Relaxed structures from a DFT study of an extra He atom in amorphous Ti42Si8N50

They can include metastable forms, forms that only their symmetry keeps from distorting, and reference structures, such as a clean host or a free molecule. Many lattices were held, and may come from another functional. Learned potentials proposed many of the starting structures, and made any amorphous part.

A cell of the glass with one added He atom (1 He, 60 N, 10 Si and 50 Ti atoms), relaxed in r2SCAN:
121
Lattice="10.9199 -0.0631 -0.1661 -0.0587 11.1016 -0.22 -0.1709 -0.229 10.987" pbc="T T T"
Ti 4.492 0.032 -0.044
N 7.62 5.721 0.011
N 8.044 8.72 0.025
Ti 1.049 6.606 0.148
Ti 0.699 3.627 0.155
Ti 9.386 10.197 0.392
N 6.55 0.44 0.549
N 10.153 6.671 0.677
N 4.298 9.416 0.832
Ti 6.372 9.536 0.882
Ti 3.325 5.083 0.965
N 0.333 9.964 0.951
N 9.704 3.703 1.122
Ti 7.498 3.88 1.067
Ti 2.084 0.083 1.242
Ti 5.918 5.951 1.204
Ti 8.338 7.149 1.2
N 9.508 0.783 1.443
N 4.96 3.555 1.354
N 2.147 7.857 1.393
N 1.345 5.085 1.558
N 3.915 0.851 1.739
Ti 3.047 2.573 1.73
N 6.366 7.775 1.929
Ti 4.14 7.815 1.973
Ti 5.742 1.553 2.056
N 1.289 1.728 2.114
Si 9.39 2.338 2.106
Ti 10.455 5.278 2.204
Si 1.026 8.871 2.177
N 7.702 2.29 2.511
N 6.882 4.899 2.635
N 4.098 5.884 2.667
Ti 8.052 0.122 2.786
Ti 4.138 10.418 2.794
N 6.121 10.696 2.838
Ti 0.091 0.367 2.981
N 1.88 10.195 2.982
N 9.345 6.863 3.248
Ti 5.081 4.174 3.295
N 9.274 9.966 3.286
Ti 2.202 5.15 3.392
Si 10.137 8.454 3.523
N 3.087 3.371 3.577
N 10.089 2.074 3.672
Ti 6.339 8.808 3.687
N 4.313 8.599 3.758
N 5.655 2.347 4.047
Ti 1.218 2.599 4.14
Ti 7.784 5.796 4.051
Si 7.439 2.59 4.282
N 0.39 4.591 4.26
Ti 4.39 6.71 4.547
N 6.446 7.048 4.646
Si 2.107 10.671 4.648
N 3.778 0.205 4.866
N 2.275 6.346 4.897
Ti 5.828 0.549 4.984
N 0.731 0.503 5.142
Ti 10.519 6.328 5.08
Ti 9.459 0.681 5.197
Ti 9.803 3.503 5.188
Ti 4.062 2.729 5.446
N 4.793 4.642 5.573
N 6.351 9.778 5.606
Ti 4.263 9.396 5.678
N 2.163 2.832 5.948
N 2.14 9.449 5.897
Si 6.576 4.464 5.98
Ti 1.449 4.622 6.143
Ti -0.011 9.426 6.25
Ti 2.301 7.416 6.394
N 9.064 10.199 6.385
N 4.361 7.532 6.467
Ti 6.339 7.642 6.468
N 5.328 1.741 6.691
N 9.792 1.989 6.749
N 10.459 4.923 6.663
N 0.243 7.65 6.711
Ti 0.965 1.568 6.93
Si 7.406 10.242 6.922
Ti 7.726 2.376 7.087
Ti 8.547 5.446 7.243
Ti 4.438 5.706 7.261
N 6.52 5.815 7.376
N 2.274 5.791 7.584
N 4.446 10.216 7.635
N 2.703 1.038 7.786
N 0.46 10.588 7.839
Si 4.436 0.878 7.852
Ti 2.369 10.253 7.855
N 7.533 0.586 8.142
N 6.876 8.931 8.062
Ti 9.681 0.326 8.17
Ti 10.351 3.397 8.183
Ti 0.25 6.425 8.304
N 8.459 3.946 8.542
N 9.209 6.685 8.669
Si 5.276 9.222 8.867
N 4.513 4.64 8.967
Ti 2.389 4.616 9.185
N 4.414 7.742 9.214
Ti 8.392 8.372 9.187
Ti 6.636 4.722 9.293
N 0.298 1.955 9.438
N 4.663 1.295 9.52
N 9.394 10.028 9.458
Ti 2.133 1.458 9.74
N 0.927 7.862 9.653
N 0.319 4.845 9.752
Ti 0.458 9.691 9.753
Ti 6.609 1.108 9.878
Si 4.498 6.206 10.041
N 2.324 10.455 9.986
Ti 9.265 5.271 10.114
He 8.864 1.622 10.238
N 6.663 2.953 10.278
Ti 4.643 3.14 10.351
N 2.791 6.083 10.407
Ti 2.8 8.324 10.451
N 2.543 3.158 10.772
